[r²SCAN's bands fitted to HSE06's (with spin-orbit coupling)] AuAsTe (C2/c), temperature: 600, bands: hse06, carriers: holes, doping: 19: SOC-included HSE06 gap of the input bands = 0.59 eV
[r²SCAN's bands fitted to HSE06's (with spin-orbit coupling)] YBiTe3 (R-3m), temperature: 600, bands: hse06, carriers: holes, doping: 19: SOC-included HSE06 gap of the input bands = 0.36 eV
[r²SCAN's bands fitted to HSE06's (with spin-orbit coupling)] stibnite Sb2S3 (Pnma): SOC-included HSE06 gap of the input bands = 1.76 eV
[r²SCAN's bands fitted to HSE06's (with spin-orbit coupling)] GeAsTe (Pnna), temperature: 600, bands: hse06, carriers: electrons, doping: 19: SOC-included HSE06 gap of the input bands = 1.05 eV